Calculated properties

Task: estimate the GGA-PBEsol result for Cd4ZnS3Se2 (R3m).
Answer: E_form -0.59 eV/atom

Q: What does GGA-PBE give for ScNi6C2Te2 (Pm) (remark: doubtful: it includes the strain energy of another functional's geometry)?
A: The E_form is -0.04 eV/atom.

Task: estimate the MACE-MPA-0 (machine-learned potential) result for a 2D sheet of Sn2CuO3 (P4/nmm) (1-layer-thick film) (remark: doubtful: it includes the strain energy of another functional's geometry).
Answer: E_form -1.12 eV/atom

Task: estimate the LDA result for sulvanite-type copper tantalum sulfide (P-43m) (remark: doubtful: it includes the strain energy of another functional's geometry).
Answer: E_form -0.65 eV/atom

Task: estimate the LDA result for ZrTiSi2 (P21/m).
Answer: E_form -0.90 eV/atom

Task: estimate the GGA-PBEsol result for Fe2PtPd (Cmmm).
Answer: E_form -0.13 eV/atom

Task: estimate the r²SCAN result for ordered AlP0.5As0.5 (P3m1) (remark: doubtful: it includes the strain energy of another functional's geometry).
Answer: E_form -0.68 eV/atom

Task: estimate the PBE+D3(BJ) result for Li3Al2 (R-3m) (remark: doubtful: it includes the strain energy of another functional's geometry).
Answer: E_form -0.20 eV/atom

Q: What does SevenNet-0 (machine-learned potential) give for ordered Zr0.5Ti0.5Si2 (Amm2)?
A: The E_form is -0.61 eV/atom.

Q: What does optB88-vdW give for ilmenite-type LN (remark: doubtful: it includes the strain energy of another functional's geometry)?
A: The E_form is -2.84 eV/atom.
As measured, LiNbO3 (R3c) has a formation enthalpy of -1338 kJ/mol, or -2.774 eV/atom.

Task: estimate the MACE-MPA-0 (machine-learned potential) result for ordered Sn0.25Si0.5Ge0.25O2 (P-1).
Answer: E_form -2.22 eV/atom

Q: What does PET-MAD-S 1.6 (machine-learned potential) give for WTa (Cmmm)?
A: The E_form is -0.06 eV/atom.

Task: estimate the RPBE result for Rb4Ca3CdCl12 (Im-3m) (remark: doubtful: it includes the strain energy of another functional's geometry).
Answer: E_form -2.21 eV/atom

Q: What does GGA-PBE give for ScZr3N (Cmcm)?
A: The E_form is -0.81 eV/atom.

Task: estimate the r2SCAN+rVV10 result for TaW2ZrSeS7 (Pm) (remark: doubtful: it includes the strain energy of another functional's geometry).
Answer: E_form -1.09 eV/atom

Task: estimate the LDA result for vacancy-ordered double perovskite cesium hexachlorozirconate (remark: doubtful: it includes the strain energy of another functional's geometry).
Answer: E_form -2.20 eV/atom
In experiments on Cs2ZrCl6 (Fm-3m), the formation enthalpy is -1992 kJ/mol (298 K).